Simulation summary

crystal; space group; case; functional; remark; transition level above valence band (+3/+2) [eV]; transition level below conduction band (+3/+2) [eV]
α-quartz SiO2; #154; oxygen-site nitrogen adjacent to silicon-site boron; DFT-HSE06; "B_Si–N_O(+3) may not be converged; B_Si–N_O(+2) has rearranged away from the named sites; the host may rearrange around B_Si–N_O(+2); the host may rearrange around B_Si–N_O(+3)"; 0.14; 7.64